Simulation summary

Compound	Symmetry	System	Theory	Remark	Result
CoSi2	Fm-3m	added In atom, having taken the site of one Si, which it pushed off	r2SCAN	-	q_Bader(In) 0.52 e; μ(In) 0 Bohr magnetons; defect relaxation volume 21.5 Å³; shortest In-Co interatomic distance 2.44 Å; shortest In-Si interatomic distance 2.51 Å
cubic ZrN	No. 225	In_Zr	r2SCAN	-	q_Bader(In) 1.64 e; μ(In) 0 Bohr magnetons; shortest In-N interatomic distance 2.29 Å
bare InP(110)	-	surface In atom (bonded to 2 P, and to F and N of the adsorbate; 0.5 Å below the adsorbate-free surface's top heavy atom) beside reacted NF3 (split into N (on In and P), 2 × F (on P) and F (on In)), coverage 0.68 per nm²	r2SCAN on r2SCAN+rVV10 geometries	other products may be lower	net Bader charge of the indium atom in the ground state 1.28 e; QTAIM charge of In in the presence of the core hole, including the hole's charge 1.51 e
MoC	P-6m2	added In atom, having taken the site of one C, which it pushed off	r2SCAN	-	q_Bader(In) 0.24 e; μ(In) 0 Bohr magnetons; defect relaxation volume 22.5 Å³; shortest In-C interatomic distance 2.10 Å; shortest In-Mo interatomic distance 2.34 Å
(2×1)-reconstructed Si0.5Ge0.5(100) with each dimer atom capped by a single Cl	-	In atom (in CH3In; bonded to C, and to Cl and Si of the surface) of reacted InMe3 (split into CH3ClIn (with Cl from the slab, on Si) and C2H6 (with no bond to the surface)), at a coverage of 0.82/nm²	r2SCAN on r2SCAN+rVV10 geometries	one random arrangement of the alloy; other products may be lower	net Bader charge of the indium atom in the ground state 1.13 e; QTAIM charge of In in the presence of the core hole, including the hole's charge 1.32 e; gain in QTAIM electron population of the adsorbate due to the core hole (exaggerates the charge transfer) 0.64
hexagonal TiB2	No. 191	In diffusing by the vacancy mechanism, substitutional on the Ti site, paired with V_Ti	r2SCAN	-	Q_B(In, TS) from Bader charge analysis 0.99 e; magnetic moment of In at the transition state 0 Bohr magnetons; relaxation volume at the saddle point 10.9 Å³; shortest In-B interatomic distance at the saddle point 2.37 Å; shortest In-Ti interatomic distance at the saddle point 2.63 Å
interstitially incorporated In in amorphous Ta39Al14N47	-	relaxed from the largest voids, site-averaged	r2SCAN	a learned potential made the glass	Bader partial charge of indium at the transition state of the lowest-activation-energy hop 0.11 e; atomic volume of In from Bader analysis, saddle point of the easiest hop 19.9 Å³; atomic magnetic moment of In at the saddle of the minimum-barrier hop 0 Bohr magnetons; NN distance of In (saddle point, lowest-barrier hop) 2.24 Å
bare InAs (110) substrate	-	surface In atom (bonded to 3 As, and to O of the adsorbate; 0.2 Å below the adsorbate-free surface's top heavy atom) beside the adsorbed product of the step H2O → OH* + H* (H2O dissociates at a bond to H), at a coverage of 0.64/nm²	r2SCAN on r2SCAN+rVV10 geometries	the product may have lower forms	net Bader charge of the indium atom in the ground state 1.10 e; QTAIM charge of In in the presence of the core hole, including the hole's charge 1.26 e
RuTi	Pm-3m	In migration by the vacancy mechanism, on Ti's site, paired with a vacancy of Ti	r2SCAN	-	Q_B(In, TS) from Bader charge analysis 0.35 e; magnetic moment of In at the transition state 0 Bohr magnetons; relaxation volume at the saddle point 3.5 Å³; shortest In-Ru interatomic distance at the saddle point 2.71 Å; shortest In-Ti interatomic distance at the saddle point 3.03 Å
interstitially incorporated In in amorphous MoN	-	relaxed from the largest voids, site-averaged	r2SCAN	a learned potential made the glass	In Bader charge at the local minimum 0.73 e; Bader volume of In at rest 16.7 Å³; local magnetic moment of In in the relaxed position 0 Bohr magnetons; distance from In to its nearest neighbor at rest 2.19 Å
bixbyite In2O3	No. 206	Re_In, charge +4, on the In site with 6 O at 2.13 to 2.23 Å, atom: In with 6 O at 2.11 to 2.48 Å, 3.5 Å from the defect	r2SCAN	-	net Bader charge on In in the ground state 1.93 e; Bader charge difference Δq of In (defective minus pristine crystal) -0.01 e
tetragonal Ru2Al3	No. 139	In_Ru	r2SCAN	-	q_Bader(In) -0.67 e; μ(In) 0 Bohr magnetons; defect relaxation volume 10.0 Å³; shortest In-Al interatomic distance 2.73 Å; shortest In-Ru interatomic distance 2.82 Å
trigonal Ni2Al3	No. 164	In diffusing by the vacancy mechanism, substitutional on the Al site, paired with V_Al	r2SCAN	in the lowest pair an atom of Ni has filled the Al vacancy and left its own site empty	net atomic charge of In from Bader analysis, lowest-energy state 0.10 e; μ(In) in the lowest-energy state 0 Bohr magnetons; relaxation volume in the lowest-energy state -2.3 Å³; minimum In-Ni distance in the ground state 2.59 Å; minimum In-Al distance in the ground state 2.82 Å
cubic WN	No. 221	In_W	r2SCAN	-	q_Bader(In) 1.33 e; μ(In) 0 Bohr magnetons; defect relaxation volume 4.5 Å³; shortest In-N interatomic distance 2.16 Å
cubic HfC	No. 225	In_C	r2SCAN	-	q_Bader(In) -0.49 e; μ(In) 0 Bohr magnetons; defect relaxation volume 18.3 Å³; shortest In-Hf interatomic distance 2.59 Å; shortest In-C interatomic distance 3.29 Å